compound, case, theory, remark, surface deformation energy [eV], adsorbate preparation energy [eV], interaction energy between the distorted adsorbate and distorted surface [eV], dispersion component of the adsorption energy from the nonlocal correlation functional [eV]
EtOH adsorbed on amorphous Si3N4 with 4.3 F and 4.3 NH per nm², "coverage 0.86 per nm², intact", r2SCAN+rVV10, "one small patch, and a learned potential made the glass; the surface is metastable, as it has a lower form", 0.59, 0.10, -1.44, -0.24